DFT results

platinum diarsenide (PtAs2) (No. 205) was studied in r2SCAN meta-GGA (remark: without LO-TO splitting), where its highest optical phonon frequency at Γ equals 288 cm-1.